When LuAlHF5 (space group I4mm) is calculated with PBEsol+D3(BJ) (remark: doubtful: the cell and its end members may not have kept one structure), the energy of mixing from LuAlF6 and LuAlH6 in the Fm-3m structure is -1.043 meV/atom. When LuAlH4F2 (space group I4/mmm) is calculated with DFT-PBEsol (remark: doubtful: the cell and its end members may not have kept one structure), the energy of mixing from LuAlF6 and LuAlH6 in the Fm-3m structure is 4.030 meV/atom.